Calculated properties

Task: estimate the SevenNet-0 (machine-learned potential) result for Ni2FeMn (space group Pmmm) (remark: not the ground state).
Answer: Hill-averaged shear modulus GH 52.84 GPa and modulus of elasticity (Hill average) 137.5 GPa

Q: What does MACE-MPA-0 (machine-learned potential) give for InScO3 (space group P-3m1)?
A: The Hill-averaged shear modulus GH is 28.41 GPa, the modulus of elasticity (Hill average) is 79.26 GPa, the C11 is 247.1 GPa, the C12 is 145.1 GPa, the C13 is 94.73 GPa and the C33 is 112.3 GPa.

Q: What does PET-OMat-S (machine-learned potential) give for ZrSi7C8 (space group P3m1)?
A: The Hill-averaged shear modulus GH is 133.0 GPa, the modulus of elasticity (Hill average) is 324.2 GPa and the Γ-point frequency of the computational cell's topmost phonon branch is 848.6 1/cm.

Q: What does PET-OMat-S (machine-learned potential) give for TaNbP2 (space group Cm)?
A: The Hill-averaged shear modulus GH is 111.7 GPa, the modulus of elasticity (Hill average) is 281.8 GPa, the Poisson's ratio (Voigt–Reuss–Hill average) is 0.262, the longitudinal acoustic velocity (polycrystalline average) is 6.310 km/s, the shear sound speed (polycrystalline) is 3.585 km/s and the Debye temperature from elastic wave velocities is 470.5 K.

Task: estimate the PET-OMat-S (machine-learned potential) result for SnPbSi4C3Ge3 (space group Cm).
Answer: Hill-averaged shear modulus GH 33.64 GPa, modulus of elasticity (Hill average) 89.43 GPa, Γ-point frequency of the computational cell's topmost phonon branch 712.8 1/cm, Poisson's ratio (Voigt–Reuss–Hill average) 0.329, longitudinal acoustic velocity (polycrystalline average) 4.952 km/s and shear sound speed (polycrystalline) 2.498 km/s

Task: estimate the DFT (PBE) result for InAlO3 (space group R3c).
Answer: Hill-averaged shear modulus GH 94.38 GPa, modulus of elasticity (Hill average) 238.4 GPa, C11 351.5 GPa, C12 142.9 GPa, C13 81.37 GPa and C33 239.5 GPa

Q: What does Stillinger-Weber (force field) give for ZnHgSe2 (space group P3m1)?
A: The Hill-averaged shear modulus GH is 22.50 GPa, the modulus of elasticity (Hill average) is 59.87 GPa, the C11 is 100.4 GPa, the C12 is 47.18 GPa, the C13 is 38.57 GPa and the C33 is 84.48 GPa.

Q: What does SevenNet-l3i5 (machine-learned potential) give for NiPdGe2 (space group Pmn21)?
A: The Hill-averaged shear modulus GH is 30.38 GPa and the modulus of elasticity (Hill average) is 84.63 GPa.

Task: estimate the PET-OMat-S (machine-learned potential) result for MoSn3O8 (space group Immm).
Answer: Hill-averaged shear modulus GH 70.53 GPa, modulus of elasticity (Hill average) 187.7 GPa, Γ-point frequency of the computational cell's topmost phonon branch 717.3 1/cm, Poisson's ratio (Voigt–Reuss–Hill average) 0.331, longitudinal acoustic velocity (polycrystalline average) 6.573 km/s and shear sound speed (polycrystalline) 3.306 km/s

Task: estimate the DFT (r2SCAN) result for Sc2AlBP4 (space group Cm).
Answer: Hill-averaged shear modulus GH 23.66 GPa, modulus of elasticity (Hill average) 64.80 GPa, Γ-point frequency of the computational cell's topmost phonon branch 541.7 1/cm, Poisson's ratio (Voigt–Reuss–Hill average) 0.369, longitudinal acoustic velocity (polycrystalline average) 6.492 km/s and shear sound speed (polycrystalline) 2.956 km/s

Task: estimate the PET-OMAD-S+D3(BJ) (machine-learned potential) result for HgCd5S3Te2Se (space group Pm).
Answer: Hill-averaged shear modulus GH 14.23 GPa, modulus of elasticity (Hill average) 39.24 GPa, Γ-point frequency of the computational cell's topmost phonon branch 292.5 1/cm, ΔE_mix vs. Pm Cd5HgS3Te3 and Pm Cd5HgS3Se3 2.429 meV atom⁻¹, Poisson's ratio (Voigt–Reuss–Hill average) 0.379 and longitudinal acoustic velocity (polycrystalline average) 3.474 km/s

Q: What does PET-MAD-S 1.6 (machine-learned potential) give for PbSnSi6C4Ge4 (space group Pm)?
A: The Hill-averaged shear modulus GH is 55.26 GPa, the modulus of elasticity (Hill average) is 140.4 GPa, the Γ-point frequency of the computational cell's topmost phonon branch is 800.4 1/cm, the Poisson's ratio (Voigt–Reuss–Hill average) is 0.270, the longitudinal acoustic velocity (polycrystalline average) is 5.832 km/s and the shear sound speed (polycrystalline) is 3.274 km/s.